At the r2SCAN meta-GGA level, Gd3InO6 (space group R-3, #148) shows a Néel temperature T_N of 5.4 K, a T_MF of 11 K, a Weiss temperature of -16 K, a spin-wave bandwidth of 0.87 meV, a maximum magnon velocity of 0.28 km s⁻¹ and a spin-wave velocity along the slowest direction of 0.17 km s⁻¹.

At the r²SCAN+rVV10 shifted to the HSE06 gap level, ClCuHgS (space group Pmma, #51) shows a long-wavelength refractive index of 2.39, a clamped-ion dielectric permittivity ε(∞) of 5.69, a refractive index at 589 nm of 2.61, a birefringence in the long-wavelength limit of 0.281, an optical anisotropy Δn (589 nm) of 0.461 and a photon energy hν at the 1 per micron onset of direct absorption of 2.27 eV.

At the r2SCAN meta-GGA level, AuSn (space group I4/mmm, #139) shows a ρλ along the worst axis of 9.56 ×10⁻¹⁶ Ω m².

At the r2SCAN meta-GGA level, BRu (space group I41md, #109) shows an elastic constant C11 of 596 GPa, an elastic constant C12 of 211 GPa, an elastic constant C13 of 186 GPa, an elastic constant C33 of 521 GPa, an elastic constant C44 of 109 GPa and an elastic constant C66 of 168 GPa.

According to r2SCAN meta-GGA, BiNaS2 (space group R-3m, #166) has an electron band mass of 0.29 m_0.

According to r²SCAN+rVV10, Br2ErGeTb (space group P3m1, #156) has an E_form of -1.68 eV/atom.

At the r2SCAN meta-GGA level, Ga3PtSr2 (space group P-6m2, #187) shows a ρλ along the worst axis of 35.7 ×10⁻¹⁶ Ω m².

According to r2SCAN meta-GGA, AlAu6Cu (space group I4/mmm, #139) has an EFG tensor eigenvalue V_zz for Cu of -1.48 ×10²¹ V/m², an EFG asymmetry (Cu) of 0.00, a Cu quadrupolar coupling magnitude of 7.85 MHz, a highest ν_NQR(Cu) of 3.93 MHz, an EFG tensor eigenvalue V_zz for Al of -0.24 ×10²¹ V/m² and an EFG asymmetry (Al) of 0.00.